Simulation summary

Formula, Symmetry, Theory, Shear modulus (Hill average) [GPa], Young's modulus (Hill average) [GPa], Elastic constant C11 [GPa], Elastic constant C12 [GPa], Elastic constant C13 [GPa], Elastic constant C33 [GPa]
Ga5N2P3, R3m, PET-MAD-S 1.6 (machine-learned potential), 62.85, 158.0, 192.5, 64.70, 55.14, 241.3